DFT results

decomposition of Al(C<sub>2</sub>H<sub>5</sub>)I* to AlI* + C<sub>2</sub>H<sub>5</sub>* on D0₂₃-structured (I4/mmm) ZrAl<sub>3</sub>(110) with Al termination was studied in harmonic transition-state theory on r2SCAN+rVV10//rev-vdW-DF2 (remark: the same calculation in rev-vdW-DF2 missed its lab check on barriers), where its log10 of the forward rate coefficient in s⁻¹ at 200 °C equals 7.5, its log10 of the forward rate coefficient in s⁻¹ at 300 °C equals 8.4, its log10 of the forward rate coefficient in s⁻¹ at 400 °C equals 8.9 and its 300 °C reverse rate constant per site at unit coverages, log10(k/s⁻¹) equals 11.7. Within harmonic transition-state theory on RPBE//rev-vdW-DF2, the reaction SiH3SiH2SiH2* → SiH2SiH2* + SiH3* on Sc/Si-terminated ScSi(010) (axes c < a < b) (remark: an adsorbate has partly split) is found to have a log10 of the forward rate coefficient in s⁻¹ at 200 °C of 8.5, a log10 of the forward rate coefficient in s⁻¹ at 300 °C of 9.2 and a log10 of the forward rate coefficient in s⁻¹ at 400 °C of 9.7. the reaction CH4* → CH3* + H* on Si-terminated C54-TiSi2(111) precovered with 10.3 CH3 per nm² (1.36 nm² cell) was studied in harmonic transition-state theory on r2SCAN+rVV10//rev-vdW-DF2 (remark: the same calculation in rev-vdW-DF2 missed its lab check on clean surfaces' barriers; the surface itself rearranges; the layer rearranges into a lower form than its reference; the layer has a lower arrangement that the search missed; the barrier may be too high, as the path starts above the reactants' lowest state; counts from the reactant's rearranged layer; the top may be too high, as its layer is in a higher form than the reactant's; may include a further rebuilding of the surface), where its log10 of the forward rate coefficient in s⁻¹ at 200 °C equals -25.0, its log10 of the forward rate coefficient in s⁻¹ at 300 °C equals -19.0 and its log10 of the forward rate coefficient in s⁻¹ at 400 °C equals -14.8. the dissociation of adsorbed NH<sub>3</sub> into adsorbed NH<sub>2</sub> and H on the Rh(111) surface precovered with 1.9 MeCp ligands per nm² (1.57 nm² cell) was studied in harmonic transition-state theory on r2SCAN+rVV10//rev-vdW-DF2 (remark: the same calculation in rev-vdW-DF2 missed its lab check on clean surfaces' barriers; the slab's lower magnetic state isn't used), where its log10 of the forward rate coefficient in s⁻¹ at 200 °C equals 1.1, its log10 of the forward rate coefficient in s⁻¹ at 300 °C equals 3.2, its log10 of the forward rate coefficient in s⁻¹ at 400 °C equals 4.7, its 300 °C reverse rate constant per site at unit coverages, log10(k/s⁻¹) equals 2.9 and its log10 of the reactive uptake coefficient at 300 °C, excluding site blocking by the layer equals -4.4.